r²SCAN run on Pa3Te in Pm-3m finished: formation energy from the elements = -0.4 eV per atom
an independent-particle absorption spectrum with spin-orbit coupling (r²SCAN, with HSE06's shift) run on Li2PbHfF8 in I-4, gap: HSE06, wavelength: 589, thickness: 500 finished: theoretical absorption onset relative to the band gap with spin–orbit coupling = 0.05 eV, n(589 nm) with SOC = 1.63, Δn (589 nm, with SOC) = 0.013
G0W0 from r²SCAN run on A15 V3Ge in Pm-3n finished: G0W0 quasiparticle lifetime of electrons 2 eV above the Fermi level = 6.0 fs, electron IMFP at 2 eV (G0W0) = 1.6 nm, electron IMFP at 5 eV (G0W0) = 0.45 nm, G0W0 hole lifetime at 2 eV = 3.2 fs, hole λ_inel (2 eV, G₀W₀) = 0.7 nm
r²SCAN run on Ag2GaBS4 in I-4 finished: r2SCAN-BTE phonon thermal conductivity at room temperature, maximised over all directions = 1.04 W/(m K)